DFT results

Mg2ZrTiN4 (space group P2/m, #10) was studied in r²SCAN, where its hole effective mass (harmonic mean over directions) equals 0.462 m0. Within optB88-vdW, Pb2I3Br (space group P-3m1, #164) is found to have a hole effective mass (harmonic mean over directions) of 0.998 m0. Ag2ScAlS2Te2 (space group C2) was studied in GGA-PBEsol, where its hole effective mass (harmonic mean over directions) equals 0.662 m0. Within GGA-PBEsol, Na3Nb2S11 (space group C2/c, #15) is found to have a hole effective mass (harmonic mean over directions) of 1.783 m0, a Voigt–Reuss–Hill shear modulus of 6.56 GPa, an aggregate Young's modulus Y (VRH) of 16.87 GPa, a Poisson's ratio from the Hill-averaged bulk and shear moduli of 0.285 and a longitudinal wave speed c_L in a polycrystal of 2.864 km/s. Sr2MgSO6 (space group Fm-3m, #225) was studied in GGA-PBEsol (remark: doubtful), where its hole effective mass (harmonic mean over directions) equals 1.138 m0. Within r²SCAN+rVV10, W2Mo2Se3Te5 (space group Cm, #8) (at 4 GPa) is found to have a hole effective mass (harmonic mean over directions) of 1.058 m0. Within HLE17, Sn3SiS4Se4 (space group P2/m, #10) is found to have a hole effective mass (harmonic mean over directions) of 0.601 m0. Ge7S5SeTe (space group R3m) was studied in GGA-PBEsol (remark: doubtful: it relaxed to a cell whose proportions differ from the given one's by over 8%), where its hole effective mass (harmonic mean over directions) equals 0.404 m0. Within r²SCAN+D3(BJ)-ATM, C6H11AuCl2S3 (space group P212121) (+2% uniaxial strain along [001]) is found to have a hole effective mass (harmonic mean over directions) of 4.973 m0. Li3NbO4 (space group I-42m) was studied in AM05 (remark: doubtful), where its hole effective mass (harmonic mean over directions) equals 2.290 m0. Ag2AlGaS4 (space group I-4, #82) was studied in r²SCAN, where its hole effective mass (harmonic mean over directions) equals 0.759 m0. Within optB86b-vdW, C2H8ClN5O (space group P-1, #2) (-3% uniaxial strain along [001]) is found to have a hole effective mass (harmonic mean over directions) of 4.055 m0. CuAg3Hg2Si2S8 (space group P1) was studied in GGA-PBEsol, where its hole effective mass (harmonic mean over directions) equals 0.496 m0. Pb3Zn4Se7 (space group Cm, #8) was studied in GGA-PBEsol, where its hole effective mass (harmonic mean over directions) equals 0.766 m0. Within r²SCAN, BaZnO2 (space group P3121) is found to have a hole effective mass (harmonic mean over directions) of 2.080 m0. Within mBJ, Rb3K2LiSb2 (space group R-3m, #166) (remark: doubtful) is found to have a hole effective mass (harmonic mean over directions) of 1.895 m0.